{"formula": "GaAl2C (gallium aluminum carbide)", "sg": "P63/mmc", "xc": "DFT-PBEsol", "calculated band-gap energy [eV]": 0.0}
{"formula": "Sc4Pd2AuGa", "sg": "R-3m", "case": "(10-10) surface, 6.7 Å film", "xc": "DFT-r2SCAN", "calculated band-gap energy [eV]": 0.0}